DFT results

Calculations on K4Na2Os2O11 in No. 99 with DFT-r2SCAN yield an enthalpy of formation of -1.54 eV atom⁻¹. With DFT-PBE, we obtain for Ba2PI in No. 166 a V/N of 41.0 Å³ per atom. Calculations on PdPtS2 in Pmmm with rev-vdW-DF2 yield a net magnetic moment μ of 0.00 μ_B/atom. With r2SCAN+rVV10, we obtain for HgNb2S4 in No. 166 a net magnetic moment μ of 0.17 μ_B/atom. With an optimally tuned hybrid (PBE-based), we obtain for BaBiO2I in No. 63 an optimally tuned α_SR of 46.4 % and a spatial spread of the Wannier orbital on which the hybrid functional is tuned of 2.59 Å². Calculations on RbIrF6 in R-3m with DFT-r2SCAN yield a site magnetic moment (max.) of 0.91 Bohr magnetons and a J_s of 0.00 T. Calculations on SbBO4 in No. 63 with DFT-r2SCAN yield a V/N of 10.0 Å³ per atom. With DFT-r2SCAN, we obtain for LaVOS2 in No. 62 (remark: the magnetic order is undecided) a site magnetic moment (max.) of 1.44 Bohr magnetons, a J_s of 0.26 T and an energy gain of the FM state over the most stable alternative spin configuration of 2 meV per magnetic atom.